Calculated properties

At the GGA-PBEsol level, Fe$_{3}$Pb$_{4}$O$_{8}$Cl in P4/mmm (remark: doubtful: the average over energy may be far from the value at the Fermi level itself, and can even change the other way) shows a density of states within about 0.4 eV of the Fermi level of 0.409 states/eV per atom.